Computed values

cubic Sc4NiZn (F-43m) | DFT (r2SCAN) | shortest Sc–Ni distance 2.59 angstrom | dNN(Zn–Zn) 2.76 angstrom | shortest Sc–Zn distance 3.00 angstrom
cubic ScMgPdPt (F-43m) | DFT (r2SCAN) | shortest Mg–Pd distance 2.79 angstrom | shortest Sc–Pd distance 2.79 angstrom | shortest Sc–Pt distance 2.79 angstrom
Zr2VZnN (P4/mmm) | DFT (r2SCAN) | shortest V–N distance 1.95 angstrom | shortest Zr–N distance 2.24 angstrom | shortest Zr–Zn distance 2.97 angstrom
SrMg6Ag4 (P-6m2) | DFT (r2SCAN) | shortest Mg–Ag distance 2.73 angstrom | shortest Sr–Mg distance 3.58 angstrom
monoclinic Na3Sc2AlSe6 (C2/m) | DFT (r2SCAN) | shortest Al–Se distance 2.60 angstrom | shortest Sc–Se distance 2.72 angstrom | shortest Na–Se distance 2.95 angstrom
Ca2AsAt (R-3m) | r2SCAN+rVV10 | shortest Ca–As distance 2.91 angstrom | shortest Ca–At distance 3.46 angstrom
orthorhombic Ag2BiAsS4 (Imma) | DFT (r2SCAN) | shortest As–S distance 2.65 angstrom | shortest Ag–S distance 2.69 angstrom | shortest Bi–S distance 2.79 angstrom
argyrodite Cu7PS6 (P213) | DFT (r2SCAN) | shortest P–S distance 2.06 angstrom | shortest Cu–S distance 2.14 angstrom
orthorhombic Y2HfSe5 (Pnma) | DFT (r2SCAN) | shortest Hf–Se distance 2.63 angstrom | shortest Y–Se distance 2.94 angstrom
tetragonal CuMgO2 (I41/amd) | r2SCAN+U | shortest Cu–O distance 2.02 angstrom | shortest Mg–O distance 2.02 angstrom
rhombohedral Ni3In2Te2 (R-3m) | DFT (r2SCAN) | shortest Ni–Te distance 2.44 angstrom | shortest Ni–In distance 2.74 angstrom
LaGdCu2O2S2 (P4mm) | DFT (r2SCAN) | shortest Gd–O distance 2.26 angstrom | shortest La–O distance 2.35 angstrom | shortest Cu–S distance 2.38 angstrom
KScS4 (P4/nbm) | DFT (r2SCAN) | dNN(S–S) 2.10 angstrom | shortest Sc–S distance 2.72 angstrom | shortest K–S distance 3.27 angstrom
tetragonal CsK2TaTe4 (I-42m) | r2SCAN+rVV10 | shortest Ta–Te distance 2.62 angstrom | shortest K–Te distance 3.46 angstrom | shortest Cs–Te distance 3.73 angstrom
BaSe2O5 (C2/c) | r2SCAN+rVV10 | shortest Se–O distance 1.66 angstrom | shortest Ba–O distance 2.81 angstrom
monoclinic calcium hexaborate (P21/c) | DFT (r2SCAN) | shortest B–O distance 1.35 angstrom | shortest Ca–O distance 2.30 angstrom
cubic Sc6Ga2CO (Fm-3m) | DFT (r2SCAN) | shortest Sc–C distance 2.19 angstrom | shortest Sc–O distance 2.21 angstrom | shortest Sc–Ga distance 3.11 angstrom
Sr5Bi3O12 (P-1) | DFT (r2SCAN) | shortest Bi–O distance 2.04 angstrom | shortest Sr–O distance 2.39 angstrom
monoclinic La6As5Se (C2/m) | r2SCAN+rVV10 | shortest La–As distance 3.04 angstrom | shortest La–Se distance 3.12 angstrom
Mg5Pt6Ag (Immm) | DFT (r2SCAN) | shortest Mg–Pt distance 2.69 angstrom | shortest Pt–Ag distance 2.81 angstrom
Sr2Pd4CuP3 (P-4m2) | DFT (r2SCAN) | shortest Pd–P distance 2.40 angstrom | shortest Pd–Cu distance 2.47 angstrom | shortest Sr–Cu distance 3.22 angstrom
C10H16B2Cl6P2 (Cmc21) | r2SCAN+rVV10 | shortest C–H distance 1.08 angstrom | dNN(C–C) 1.39 angstrom | shortest C–P distance 1.79 angstrom | shortest B–Cl distance 1.83 angstrom
Sr2Pd2Cu (C2/c) | DFT (r2SCAN) | shortest Pd–Cu distance 2.61 angstrom | shortest Sr–Pd distance 3.09 angstrom
Ti3Rh4Cu (P4/mmm) | DFT (r2SCAN) | shortest Ti–Rh distance 2.62 angstrom | shortest Rh–Cu distance 2.65 angstrom
tetragonal Ni3RhPt4 (I4/mmm) | DFT (r2SCAN) | shortest Ni–Pt distance 2.61 angstrom | shortest Ni–Rh distance 2.70 angstrom
Sr2BiBr (R-3m) | r2SCAN+rVV10 | shortest Sr–Bi distance 3.27 angstrom | shortest Sr–Br distance 3.40 angstrom
tetragonal FePd6Ag (P4/mmm) | DFT (r2SCAN) | shortest Fe–Pd distance 2.70 angstrom | dNN(Pd–Pd) 2.70 angstrom | shortest Pd–Ag distance 2.77 angstrom
orthorhombic GdNiGe2 (Cmcm) | DFT (r2SCAN) | shortest Ni–Ge distance 2.30 angstrom | shortest Gd–Ge distance 3.13 angstrom
cubic HfFeCoIn (F-43m) | DFT (r2SCAN) | shortest Fe–In distance 2.72 angstrom | shortest Hf–Co distance 2.72 angstrom | shortest Hf–Fe distance 2.72 angstrom
BaPdAuSn2 (P4/nmm) | DFT (r2SCAN) | shortest Pd–Sn distance 2.68 angstrom | shortest Au–Sn distance 2.79 angstrom | shortest Ba–Pd distance 3.60 angstrom
monoclinic Nb2PtSe2S4 (C2/m) | r2SCAN+rVV10 | shortest Pt–S distance 2.33 angstrom | shortest Nb–S distance 2.48 angstrom | shortest Nb–Se distance 2.63 angstrom
hexagonal Sc5Ga3 (P63/mcm) | DFT (r2SCAN) | shortest Sc–Ga distance 2.80 angstrom